Calculated properties

Calculations on a trigonal SrLa2(10-10) slab in P-3m1 (13.1 Å slab) with HSE12s yield an electronic DOS in a window of about ±0.2 eV centered on the Fermi energy of 1.403 states/eV per atom.
With HSE06, we obtain for the (101) surface of Sr4Ca3 in I4/mmm (9.1 Å film) an electronic DOS in a window of about ±0.2 eV centered on the Fermi energy of 1.101 states/eV per atom.
With r²SCAN, we obtain for tetragonal HfZr2CN2 in I4/mmm an electronic DOS in a window of about ±0.2 eV centered on the Fermi energy of 0.252 states/eV per atom.
Calculations on the (001) surface of Co2Ge in P4/nmm (11.7 Å film) with PBEsol yield an electronic DOS in a window of about ±0.2 eV centered on the Fermi energy of 1.092 states/eV per atom, a spin polarisation in the vicinity of the Fermi level of -65.89 % and a maximum atom-resolved spin moment of 1.233 Bohr magnetons.
Calculations on a tetragonal RuNiCuAl2(100) slab in I4mm (5.9 Å slab) with LDA (VWN) yield an electronic DOS in a window of about ±0.2 eV centered on the Fermi energy of 0.782 states/eV per atom.
With r2SCAN+SOC, we obtain for tetragonal SrRuIrSi2 in I-4m2 an electronic DOS in a window of about ±0.2 eV centered on the Fermi energy of 0.427 states/eV per atom.
With HISS, we obtain for monoclinic ordered Hf0.4Zr0.6C in C2/m an electronic DOS in a window of about ±0.2 eV centered on the Fermi energy of 0.086 states/eV per atom.
Calculations on a rhombohedral AgCu(11-20) slab in R-3m (8.3 Å slab) with HSE06 (remark: doubtful) yield an electronic DOS in a window of about ±0.2 eV centered on the Fermi energy of 0.195 states/eV per atom.
Calculations on a tetragonal NbNiSi(100) slab in P4/nmm (7.1 Å slab) with LDA yield an electronic DOS in a window of about ±0.2 eV centered on the Fermi energy of 0.963 states/eV per atom.
With PBEsol, we obtain for a monoclinic Zr8C3N2(110) slab in C2/m (16.7 Å slab) an electronic DOS in a window of about ±0.2 eV centered on the Fermi energy of 0.616 states/eV per atom.
With SG4, we obtain for tetragonal V8W in I4/mmm an electronic DOS in a window of about ±0.2 eV centered on the Fermi energy of 1.559 states/eV per atom.
Calculations on a nanosheet of monoclinic HfPtSe3Te in Cm (2-layer stack) with LDA yield an electronic DOS in a window of about ±0.2 eV centered on the Fermi energy of 0.180 states/eV per atom.
With r2SCAN+SOC, we obtain for the (110) surface of Ti2In3 in P4/m (9.5 Å film) an electronic DOS in a window of about ±0.2 eV centered on the Fermi energy of 0.887 states/eV per atom.
With r²SCAN, we obtain for a hexagonal Nb2CN(11-20) slab in P-6m2 (6.0 Å slab) an electronic DOS in a window of about ±0.2 eV centered on the Fermi energy of 0.587 states/eV per atom.
Calculations on a tetragonal SrCoSi(100) slab in P4/nmm (3.9 Å slab) with PBEsol yield an electronic DOS in a window of about ±0.2 eV centered on the Fermi energy of 0.784 states/eV per atom.
Calculations on the (010) surface of AuBi in Fddd (9.1 Å film) with HISS (remark: doubtful) yield an electronic DOS in a window of about ±0.2 eV centered on the Fermi energy of 0.404 states/eV per atom.